Q: What does optPBE-vdW give for the (11-20) face of Co3FeNi3 [#160] (t_film = 6.1 Å)?
A: The average DOS within approximately ±0.2 eV of the Fermi level is 1.229 states/eV per atom, the spin polarisation in the vicinity of the Fermi level is -73.94 % and the maximum spin magnetic moment on a single atom is 2.868 Bohr magnetons.

Q: What does DFT-HSE06 give for the (110) surface of Sr2MgAg [P4/mmm] (8.3 Å film) (remark: doubtful)?
A: The average DOS within approximately ±0.2 eV of the Fermi level is 0.646 states/eV per atom.

Q: What does DFT-HSE06 give for a thin film exposing the (010) face of MoNiRu (with a thickness of about 8 Å, orientation given in the ordered crystal's own axes)?
A: The average DOS within approximately ±0.2 eV of the Fermi level is 0.635 states/eV per atom.

Q: What does DFT-PBEsol give for Pt2NiCuAl6 [P3m1]?
A: The average DOS within approximately ±0.2 eV of the Fermi level is 0.202 states/eV per atom, the Voigt–Reuss–Hill shear modulus is 81.86 GPa, the Young's modulus (Voigt–Reuss–Hill average) is 206.3 GPa, the C11 is 241.2 GPa, the C12 is 94.84 GPa and the C13 is 79.66 GPa.

Q: What does DFT-PBEsol give for a (010) film of TaMoSi (about 12 Å thick ({100} on the underlying tetragonal axes), with Ti for the outermost Ta)?
A: The average DOS within approximately ±0.2 eV of the Fermi level is 0.782 states/eV per atom, the spin polarisation in the vicinity of the Fermi level is 7.82 % and the maximum spin magnetic moment on a single atom is 0.378 Bohr magnetons.

Task: estimate the optB88-vdW result for the (100) face of Ca2InPt2 [#15] (t_film = 9.7 Å).
Answer: average DOS within approximately ±0.2 eV of the Fermi level 0.513 states/eV per atom

Q: What does DFT-r2SCAN give for the (110) surface of HfPdAgIn [F-43m] (7.0 Å film) (remark: doubtful)?
A: The average DOS within approximately ±0.2 eV of the Fermi level is 0.717 states/eV per atom.

Q: What does DFT-HSE06 give for C2N2Nb3Ta [#187]?
A: The average DOS within approximately ±0.2 eV of the Fermi level is 0.337 states/eV per atom.